First-principles data

crystal  system  functional  remark  result
an adlayer of (CH3)3CN on Si-terminated tetragonal WSi2(112)  1.66 nm² cell  optB88-vdW//rev-vdW-DF2  not checked against measurements; lies above a mixture of thinner and denser layers in rev-vdW-DF2  mean formation energy per adsorbate (3.0 per nm², against CH4(g), NH3(g) and H2(g)) 1.96 eV
N(CH₃)₂(ads) on CoSi(100), mixed Co–Si termination  periodic surface cell of 1.17 square nanometres  rev-vdW-DF2  not checked against measurements; the surface itself rearranges; a forced packing, past saturation  mean formation energy per adsorbate (6.8 per nm², against CH4(g), NH3(g) and H2(g)) 2.20 eV
adlayer of acac on Ru/Si-terminated CsCl-type RuSi(110)  1.7 nm² cell, acac: acetylacetonate  r2SCAN+rVV10//rev-vdW-DF2  not checked against measurements  mean formation energy per adsorbate (4.1 per nm², against CH4(g), H2O(g) and H2(g)) 5.71 eV
C5H5 adsorbed on Ir(211)  periodic surface cell of 1.82 square nanometres  optB88-vdW//rev-vdW-DF2  not checked against measurements  mean formation energy per adsorbate (3.8 per nm², against CH4(g) and H2(g)) 4.45 eV
layer of adsorbed SiH on Si-terminated C49 TiSi₂(021) (lattice parameters a < c < b)  periodic surface cell of 1.36 square nanometres  optB88-vdW//rev-vdW-DF2  not checked against measurements; the surface itself rearranges  mean formation energy per adsorbate (11.1 per nm², against SiH4(g) and H2(g)) -0.23 eV
SiH₃(ads) on Ti₅Si₃(0001), mixed Si–Ti termination  periodic surface cell of 1.44 square nanometres  rev-vdW-DF2  not checked against measurements  mean formation energy per adsorbate (4.2 per nm², against SiH4(g) and H2(g)) -1.36 eV; mean formation energy per adsorbate (5.6 per nm², against SiH4(g) and H2(g)) -1.13 eV
an adlayer of CHC on Mo(111)  1.2 nm² cell  RPBE//rev-vdW-DF2  lies above a mixture of thinner and denser layers in rev-vdW-DF2  mean formation energy per adsorbate (11.6 per nm², against CH4(g) and H2(g)) 3.38 eV
N(CH₃)₂(ads) on CoAl(110), mixed Al–Co termination  periodic surface cell of 0.91 square nanometres  RPBE//rev-vdW-DF2  not checked against measurements; a forced packing, past saturation  mean formation energy per adsorbate (6.6 per nm², against CH4(g), NH3(g) and H2(g)) 3.92 eV
Si-terminated TiSi(210) (lattice parameters b < c < a) covered with atomic nitrogen  periodic surface cell of 0.97 square nanometres  rev-vdW-DF2  not checked against measurements  mean formation energy per adsorbate (1.0 per nm², against N2(g)) -1.21 eV; mean formation energy per adsorbate (4.1 per nm², against N2(g)) -1.21 eV; mean formation energy per adsorbate (6.2 per nm², against N2(g)) -1.11 eV; mean formation energy per adsorbate (8.2 per nm², against N2(g)) -1.05 eV
CHC(ads) on Al₃Sc(111), mixed Al–Sc termination  periodic surface cell of 1.16 square nanometres  rev-vdW-DF2  not checked against measurements; lies above a mixture of thinner and denser layers in rev-vdW-DF2  mean formation energy per adsorbate (3.4 per nm², against CH4(g) and H2(g)) 3.15 eV
Rh/RhSi(011) with Si termination (MnP-type, b < a < c setting)  periodic surface cell of 1.58 square nanometres  RPBE//rev-vdW-DF2  not checked against measurements; lies above a mixture of thinner and denser layers in rev-vdW-DF2  mean formation energy per adsorbate (2.5 per nm², against Rh(s)) 0.32 eV; mean formation energy per adsorbate (5.1 per nm², against Rh(s)) 0.32 eV
atomic oxygen adsorbed as a layer on Cu(111)  periodic surface cell of 0.9 square nanometres  optB88-vdW//rev-vdW-DF2  the surface itself rearranges; at best metastable in rev-vdW-DF2  mean formation energy per adsorbate (8.9 per nm², against O2(g)) -1.59 eV
EtCp adlayer on Al/Ir-terminated IrAl(110)  periodic surface cell of 1.02 square nanometres  rev-vdW-DF2  not checked against measurements  mean formation energy per adsorbate (1.0 per nm², against CH4(g) and H2(g)) 5.67 eV; mean formation energy per adsorbate (2.0 per nm², against CH4(g) and H2(g)) 5.61 eV; mean formation energy per adsorbate (2.9 per nm², against CH4(g) and H2(g)) 5.98 eV; mean formation energy per adsorbate (3.9 per nm², against CH4(g) and H2(g)) 6.21 eV
adlayer of TaCp on Si-terminated TaSi2(10-12)  periodic surface cell of 2.04 square nanometres  rev-vdW-DF2  not checked against measurements; a forced packing, past saturation  mean formation energy per adsorbate (3.9 per nm², against Ta(s), CH4(g) and H2(g)) 4.51 eV
adlayer of NiCp on Ni-terminated δ-Ni2Si(100) (axes b < a < c)  periodic surface cell of 1.57 square nanometres  RPBE//rev-vdW-DF2  not checked against measurements  mean formation energy per adsorbate (0.6 per nm², against Ni(s), CH4(g) and H2(g)) 5.73 eV; mean formation energy per adsorbate (1.3 per nm², against Ni(s), CH4(g) and H2(g)) 5.75 eV; mean formation energy per adsorbate (2.5 per nm², against Ni(s), CH4(g) and H2(g)) 6.10 eV; mean formation energy per adsorbate (3.2 per nm², against Ni(s), CH4(g) and H2(g)) 6.38 eV; mean formation energy per adsorbate (3.8 per nm², against Ni(s), CH4(g) and H2(g)) 6.70 eV; mean formation energy per adsorbate (4.5 per nm², against Ni(s), CH4(g) and H2(g)) 7.07 eV
OH on γ-phase TiAl(110) with Al termination  periodic surface cell of 1.37 square nanometres  RPBE//rev-vdW-DF2  not checked against measurements; the surface itself rearranges; lies above a mixture of thinner and denser layers in rev-vdW-DF2  mean formation energy per adsorbate (4.4 per nm², against H2O(g) and H2(g)) -0.98 eV; mean formation energy per adsorbate (6.6 per nm², against H2O(g) and H2(g)) -0.97 eV